aqueous conversion of [LaCl2(OH)(H2O)4] (distorted pentagonal bipyramidal, singlet) to [LaCl2(OH)(H2O)5] (dodecahedral, singlet), balancing H2O in the liquid state
functional: ωB97M-V/SMD//B3LYP-D4 with no outer waters
remark: not checked against measurements
standard ΔG at 25 °C: 6.7 kJ mol⁻¹

the aqueous conversion of [Co(C2H5O7P2)(H2O)3] (octahedral, quintet, ligand bound by 1 alcohol O and 2 phosphoryl O, protonated at phosphoryl O ×2) to [Co(C2H5O7P2)(H2O)4] (octahedral, quintet, ligand bound by 2 phosphoryl O, protonated at phosphoryl O ×2), balanced by liquid water; ligand, in any protonation state: 1-hydroxyethane-1,1-diphosphonate
functional: LC-ωPBE-D3(BJ)/SMD//B3LYP-D4 with no outer waters
remark: not checked against measurements; a ligand is largely a radical, so the oxidation state is only formal
standard ΔG at 25 °C: 9.9 kJ mol⁻¹

aqueous conversion of [Bi(C2H3O2)(OH)(H2O)4]⁺ (pentagonal pyramidal, singlet, ligand bound by 1 carboxyl O) to [Bi(C2H3O2)(OH)(H2O)3]⁺ (pentagonal pyramidal, singlet, ligand bound by 2 carboxyl O), balanced by liquid water; ligand, in any protonation state: acetate
functional: ωB97M-V/SMD//B3LYP-D4 with 12 explicit outer waters and a learned potential's vibrations
remark: not checked against measurements; unsure by about 10 kJ/mol
standard ΔG at 25 °C: 5.0 kJ mol⁻¹

aqueous conversion of [Ce(C7H5O2)(H2O)7]²⁺ (capped square antiprismatic, doublet, ligand bound by 2 carboxyl O) to [Ce(C7H5O2)(H2O)6]²⁺ (dodecahedral, doublet, ligand bound by 2 carboxyl O), balanced by liquid water; ligand, in any protonation state: benzoate
functional: PBE0-D3(BJ)/SMD//B3LYP-D4 with no outer waters
remark: not checked against measurements
standard ΔG at 25 °C: -1.2 kJ mol⁻¹

aqueous conversion of [Sn(HSO4)(SO4)(OH)(H2O)3] (octahedral, singlet, ligand bound by 2 sulfuryl O, protonated at sulfuryl O) to [Sn(SO4)2(H2O)4] (octahedral, singlet, ligand bound by 2 sulfuryl O), balanced by liquid water; ligand, in any protonation state: sulfate
functional: LC-ωPBE-D3(BJ)/SMD//B3LYP-D4 with no outer waters
remark: not checked against measurements
standard ΔG at 25 °C: 7.5 kJ mol⁻¹

aqueous conversion of [Zr(C4H2O4)(OH)2(H2O)2] (distorted octahedral, singlet, ligand bound by 2 carboxyl O) to [Zr(C4H3O4)(OH)3(H2O)2] (octahedral, singlet, ligand bound by 1 carboxyl O, protonated at carboxyl O), balanced by liquid water; ligand, in any protonation state: maleate
functional: r2SCAN-D4/SMD//B3LYP-D4 with no outer waters
remark: not checked against measurements
standard ΔG at 25 °C: -1.0 kJ mol⁻¹

aqueous conversion of [MoO2(C7H4O3)(OH)(H2O)]⁻ (distorted octahedral, singlet, ligand bound by 1 carboxyl O and 1 phenolic O) to [MoO3(C7H5O3)]⁻ (tetrahedral, singlet, ligand bound by 1 carboxyl O, protonated at phenolic O), balanced by liquid water; ligand, in any protonation state: salicylate
functional: PBE0-D3(BJ)/SMD//B3LYP-D4 with no outer waters
remark: not checked against measurements
standard ΔG at 25 °C: -13.5 kJ mol⁻¹

aqueous conversion of [MoO2(C2HO4)2(H2O)] (distorted octahedral, singlet, ligand bound by 3 carboxyl O, protonated at carboxyl O ×2) to [MoO2(C2HO4)2(H2O)2] (octahedral, singlet, ligand bound by 2 carboxyl O, protonated at carboxyl O ×2), balanced by liquid water; ligand, in any protonation state: oxalate
functional: PBE0-D3(BJ)/SMD//B3LYP-D4 with no outer waters
remark: not checked against measurements
standard ΔG at 25 °C: 17.7 kJ mol⁻¹

aqueous conversion of [Cu(C2H4NO2)3]⁻ (distorted square pyramidal, doublet, ligand bound by 3 amine N and 2 carboxyl O) to [Cu(C2H4NO2)3(H2O)]⁻ (square pyramidal, doublet, ligand bound by 3 amine N and 1 carboxyl O), balanced by liquid water; ligand, in any protonation state: glycinate
functional: PBE0-D3(BJ)/SMD//B3LYP-D4 with no outer waters
remark: not checked against measurements
standard ΔG at 25 °C: 17.3 kJ mol⁻¹

aqueous conversion of [ZnBr2(H2O)2] (tetrahedral, singlet) to [ZnBr2(H2O)3] (trigonal bipyramidal, singlet), balancing H2O in the liquid state
functional: r2SCAN-D4/SMD//B3LYP-D4 with no outer waters
remark: not checked against measurements
standard ΔG at 25 °C: 3.8 kJ mol⁻¹

aqueous conversion of [Bi(C4H3O6)(H2O)3] (octahedral, singlet, ligand bound by 1 alcohol O and 2 carboxyl O, protonated at alcohol O) to [Bi(C4H3O6)(H2O)4] (capped octahedral, singlet, ligand bound by 1 alcohol O and 2 carboxyl O, protonated at alcohol O), balanced by liquid water; ligand, in any protonation state: L-tartrate
functional: ωB97M-V/SMD//B3LYP-D4 with 12 explicit outer waters and a learned potential's vibrations
remark: not checked against measurements; unsure by about 10 kJ/mol
standard ΔG at 25 °C: 1.0 kJ mol⁻¹

aqueous conversion of [Mg(C6H5O7)(OH)(H2O)2]²⁻ (octahedral, singlet, ligand bound by 1 alcohol OH and 2 carboxyl O, protonated at coordinated alcohol O) to [Mg(C6H5O7)(OH)(H2O)]²⁻ (trigonal bipyramidal, singlet, ligand bound by 1 alcohol OH and 2 carboxyl O, protonated at coordinated alcohol O), balanced by liquid water; ligand, in any protonation state: citrate
functional: LC-ωPBE-D3(BJ)/SMD//B3LYP-D4 with no outer waters
remark: not checked against measurements
standard ΔG at 25 °C: 3.6 kJ mol⁻¹

aqueous conversion of [Cd(C4H4O6)(OH)(H2O)2]⁻ (distorted octahedral, singlet, ligand bound by 2 alcohol OH and 1 carboxyl O, protonated at coordinated alcohol O ×2) to [Cd(C4H3O6)(H2O)4]⁻ (trigonal prismatic, singlet, ligand bound by 1 alcohol O and 1 carboxyl O, protonated at alcohol O), balanced by liquid water; ligand, in any protonation state: L-tartrate
functional: r2SCAN-D4/SMD//B3LYP-D4 with no outer waters
remark: not checked against measurements
standard ΔG at 25 °C: 1.2 kJ mol⁻¹

aqueous conversion of [VO(HPO4)(H2O)4] (distorted octahedral, doublet, ligand bound by 1 phosphoryl O, protonated at phosphoryl O) to [VO(HPO4)(H2O)3] (octahedral, doublet, ligand bound by 2 phosphoryl O, protonated at phosphoryl O), balanced by liquid water; ligand, in any protonation state: phosphate
functional: r2SCAN-D4/SMD//B3LYP-D4 with no outer waters
remark: not checked against measurements
standard ΔG at 25 °C: 0.7 kJ mol⁻¹

the aqueous conversion of [MoO2(C4H4O5)(OH)(H2O)]⁻ (distorted octahedral, singlet, ligand bound by 1 alcohol O and 1 carboxyl O, protonated at carboxyl O) to [MoO2(C4H4O5)(OH)]⁻ (trigonal bipyramidal, singlet, ligand bound by 1 alcohol O and 1 carboxyl O, protonated at carboxyl O), balanced by liquid water; ligand, in any protonation state: L-malate
functional: LC-ωPBE-D3(BJ)/SMD//B3LYP-D4 with no outer waters
remark: not checked against measurements
standard ΔG at 25 °C: -6.9 kJ mol⁻¹

the aqueous conversion of [Sn(H3SiO4)(OH)4(H2O)]⁻ (octahedral, singlet, ligand bound by 1 O, protonated at O ×3) to [Sn(H3SiO4)(OH)4]⁻ (trigonal bipyramidal, singlet, ligand bound by 1 O, protonated at O ×3), balanced by liquid water; ligand, in any protonation state: silicate
functional: PBE0-D3(BJ)/SMD//B3LYP-D4 with no outer waters
remark: not checked against measurements
standard ΔG at 25 °C: 0.4 kJ mol⁻¹

aqueous conversion of [Cr(C2H6NO)(H2O)4]²⁺ (octahedral, quartet, ligand bound by 1 alcohol O and 1 amine N) to [Cr(C2H7NO)(OH)(H2O)3]²⁺ (octahedral, quartet, ligand bound by 1 alcohol OH and 1 amine N, protonated at coordinated alcohol O), balanced by liquid water; ligand, in any protonation state: ethanolamine
functional: LC-ωPBE-D3(BJ)/SMD//B3LYP-D4 with no outer waters
remark: not checked against measurements
standard ΔG at 25 °C: 5.4 kJ mol⁻¹